Computed values

r²SCAN+rVV10 predicts that C10H14Cl2N4O7P2 (space group #15) has a mean Bader charge (C) of 0.35 e, a mean Bader charge (H) of 0.38 e, a mean Bader charge (P) of 3.87 e, a mean Bader charge (O) of -1.54 e, a mean Bader charge (N) of -1.36 e and a mean Bader charge (Cl) of -0.22 e.
r²SCAN+U+rVV10 predicts that potassium lithium copper chloride (K2LiCu2Cl6) (space group #12) has a mean Bader charge (K) of 0.88 e, a mean Bader charge (Li) of 0.92 e, a mean Bader charge (Cu) of 0.74 e and a mean Bader charge (Cl) of -0.69 e.
r²SCAN+rVV10 predicts that C9H5N3S (space group #2) has a mean Bader charge (C) of 0.18 e, a mean Bader charge (H) of 0.12 e, a mean Bader charge (N) of -0.84 e and a mean Bader charge (S) of 0.28 e.
DFT-r2SCAN predicts that yttrium gold selenide (YAuSe2) (space group #113) has a mean Bader charge (Y) of 1.96 e, a mean Bader charge (Au) of -0.13 e and a mean Bader charge (Se) of -0.92 e.